Calculated properties

r²SCAN predicts that hexagonal HfPdAs (P6̄2m) has a dω/dP of the highest-frequency phonon of 2.4 cm-1/GPa, a −d ln ω_max/d ln V of 1.56, a γ_min for phonon modes with ω ≥ 50 cm-1 of 1.56 and a bulk modulus B of 157 GPa. r²SCAN gives orthorhombic BaCuF₅ (Immm) an electronic contribution to the dielectric constant of 3.07, an ε0 − ε∞ of 7.27, an optical refractive index of 1.75, a Δn of 0.328, a sub-gap reflectivity R of 0.075 and an electronic dipole polarizability of 9.36 Å³ per formula unit. r2SCAN+U predicts that orthorhombic Mn₂SnO₄ (Imma) (at 300 kelvin) has an a-axis lattice thermal conductivity of a single 100 nm grain of 6.1 W/m·K, a b-axis κph within one 100 nm crystallite of 8.2 W/m·K and an intragranular κ_lat along the c axis (grain size 100 nm) of 5.7 W/m·K. r2SCAN+U gives orthorhombic ErCrO₃ (at 600 kelvin) a phonon frequency below which 50% of the heat is carried of 64 1/cm and a phonon frequency below which 90% of the heat is carried of 274 1/cm. r2SCAN+SOC gives holes in MgAlBO4 (Pnma) a (PF/τ)_max (300 K) of 13 ×10¹⁰ W/(m K² s), a (PF/τ)_max (600 K) of 22 ×10¹⁰ W/(m K² s) and a (PF/τ)_max (900 K) of 25 ×10¹⁰ W/(m K² s). r2SCAN+SOC predicts that holes in TaNiAs (Pnma) (remark: The undoped crystal's own electrons and holes change the coefficient by 10 μV/K or more up to 10²¹ per cm³ at 300 K, up to 10²¹ at 600 K and up to 10²¹ at 900 K, and the second set's often at heavier doping and lower temperature too. Those values hang on the overlap, and on giving electrons and holes the same relaxation time. r2SCAN can close a real gap. HSE06 gives these bands no gap) has a S (900 K, doping 1e+18 cm⁻³) of 11 uV/K, a S (900 K, doping 1e+19 cm⁻³) of 11 uV/K, a S (900 K, doping 1e+20 cm⁻³) of 18 uV/K and a S (900 K, doping 1e+21 cm⁻³) of 57 uV/K. r2SCAN+SOC predicts that negative charge carriers (e⁻) in skutterudite IrP₃ (remark: The undoped crystal's own electrons and holes change the coefficient by 10 μV/K or more up to 10¹⁹ per cm³ at 600 K and up to 10²⁰ at 900 K, and the second set's often at heavier doping and lower temperature too. Those values, of which some even have their sign reversed, hang on the gap, and on giving electrons and holes the same relaxation time. r2SCAN usually makes a gap too narrow. HSE06 gives these bands a gap of 0.78 eV) has a S (300 K, doping 1e+18 cm⁻³) of -643 uV/K, a S (300 K, doping 1e+19 cm⁻³) of -447 uV/K, a S (300 K, doping 1e+20 cm⁻³) of -253 uV/K and a S (300 K, doping 1e+21 cm⁻³) of -81 uV/K. r2SCAN+SOC predicts that p-type conduction in rhombohedral AlRhF₆ (R3̄) (remark: The holes are so heavy that they may hop rather than move in bands, which the calculation assumes) has a S (300 K, doping 1e+18 cm⁻³) of 853 uV/K, a S (300 K, doping 1e+19 cm⁻³) of 654 uV/K, a S (300 K, doping 1e+20 cm⁻³) of 456 uV/K and a S (300 K, doping 1e+21 cm⁻³) of 255 uV/K. r²SCAN gives skutterudite-type NiSb₃ a phonon energy ħω below which 50% of the resistivity ρ(77 K) arises of 11 meV. r2SCAN+SOC gives negative charge carriers (e⁻) in monoclinic YSbSe₃ (P2₁/m) (remark: The undoped crystal's own electrons and holes change the coefficient by 10 μV/K or more up to 10¹⁸ per cm³ at 900 K, and the second set's often at heavier doping and lower temperature too. Those values hang on the gap, and on giving electrons and holes the same relaxation time. r2SCAN usually makes a gap too narrow. HSE06 gives these bands a gap of 1.27 eV) a (PF/τ)_max (300 K) of 6.2 ×10¹⁰ W/(m K² s), a (PF/τ)_max (600 K) of 13 ×10¹⁰ W/(m K² s) and a (PF/τ)_max (900 K) of 19 ×10¹⁰ W/(m K² s). r²SCAN gives trigonal SrGeTeO₆ (P312) (at 600 kelvin) an a-axis lattice thermal conductivity of a single 100 nm grain of 4.8 W/m·K, a b-axis κph within one 100 nm crystallite of 4.8 W/m·K and an intragranular κ_lat along the c axis (grain size 100 nm) of 2.1 W/m·K. r²SCAN gives ScO2 (C2/m) (at 600 K) a cubic force at classical thermal amplitudes (% of harmonic) of 23, a percentage of the inverse lifetime of heat-carrying phonons due to four-phonon collisions of 8 and a wave-like tunneling share of κL in percent of 4. r²SCAN gives orthorhombic SrZn₂Ti₂O₇ (Imm2) (at 600 kelvin) a cubic force at classical thermal amplitudes (% of harmonic) of 23, a percentage of the inverse lifetime of heat-carrying phonons due to four-phonon collisions of 16 and a wave-like tunneling share of κL in percent of 26. r²SCAN gives orthorhombic Y₂ZrS₅ (Pnma) (at 600 kelvin) a phonon thermal conductivity of 1.8 W/m·K, a lattice thermal conductivity κl in the absence of isotopic disorder of 1.8 W/m·K, a lattice thermal conductivity including grain-boundary scattering (100 nm grains) of 1.5 W/m·K, a lattice thermal diffusivity of 0.91 mm²/s, a CV of 1.98 MJ/(m³ K) and a heat-capacity-weighted anharmonic linewidth (% of frequency) of 3.7. r²SCAN gives Na3La2(BO3)3 (Amm2) (remark: signs depend on the cell's orientation) a NLO coefficient d33 of 1.79 pm/V, a NLO coefficient d31 of -1.73 pm/V and a NLO coefficient d32 of -0.54 pm/V. r²SCAN gives monoclinic TlSmW₂O₈ (C2/c) (at 600 kelvin) a frequency at which the normalised accumulated lattice thermal conductivity for 100 nm crystallites reaches 50% of 90 1/cm and a frequency at which the normalised accumulated lattice thermal conductivity for 100 nm crystallites reaches 90% of 646 1/cm. HSE06+SOC predicts that p-type conduction in o-MgB₁₂C₂ has a (PF/τ)_max (300 K) of 21 ×10¹⁰ W/(m K² s), a (PF/τ)_max (600 K) of 56 ×10¹⁰ W/(m K² s) and a (PF/τ)_max (900 K) of 83 ×10¹⁰ W/(m K² s). r²SCAN predicts that RbBi(SCN)4 (P21212) (remark: without LO-TO splitting) has a highest-frequency Γ mode without LO–TO splitting of 2106 1/cm. HSE06+SOC gives negative charge carriers (e⁻) in orthorhombic K₂AuBi (Cmcm) a S (300 K, doping 1e+18 cm⁻³) of -405 uV/K, a S (300 K, doping 1e+19 cm⁻³) of -214 uV/K, a S (300 K, doping 1e+20 cm⁻³) of -77 uV/K and a S (300 K, doping 1e+21 cm⁻³) of -34 uV/K. HSE06+SOC gives triclinic Tl₂SiSe₃ (P1̄) a thermopower of the undoped material at 900 K assuming DOS-proportional scattering of 93 uV/K. r2SCAN+rVV10 and r2SCAN gives AlPS4 (I222) an αe of 0.915, an Eb (electron polaron) of 54 meV, a m*_pol (electron) of 1.2 m_0, a hole Fröhlich coupling constant of 1.13, a binding energy of the hole polaron of 65 meV and a hole polaron effective mass of 2.2 m_0. r2SCAN+SOC predicts that rhombohedral Al₈C₃N₄ (R3̄m) (remark: The undoped crystal's own electrons and holes change the coefficient by 10 μV/K or more up to 10²¹ per cm³ at 300 K, up to 10²¹ at 600 K and up to 10²¹ at 900 K, and the second set's often at heavier doping and lower temperature too. Those values, of which some even have their sign reversed, hang on the overlap, and on giving electrons and holes the same relaxation time. r2SCAN can close a real gap. HSE06 gives these bands no gap) has a ni at 300 K of 1.2e+21 per cm³, a ni at 600 K of 1.2e+21 per cm³ and a ni at 900 K of 1.2e+21 per cm³. HSE06+SOC predicts that negative charge carriers (e⁻) in orthorhombic Mg₁₄CdZnO₁₆ (Pmmm) has a S (300 K, doping 1e+18 cm⁻³) of -358 uV/K, a S (300 K, doping 1e+19 cm⁻³) of -173 uV/K and a S (300 K, doping 1e+20 cm⁻³) of -49 uV/K. r2SCAN+U gives rhombohedral MnCrTi(PO₄)₃ (R3c) a per-axis rms displacement of Mn atoms from equilibrium at 298 K of 0.096 Å, a per-axis rms displacement of Cr atoms from equilibrium at 298 K of 0.062 Å, a per-axis rms displacement of Ti atoms from equilibrium at 298 K of 0.064 Å, a per-axis rms displacement of P atoms from equilibrium at 298 K of 0.063 Å and a per-axis rms displacement of O atoms from equilibrium at 298 K of 0.095 Å.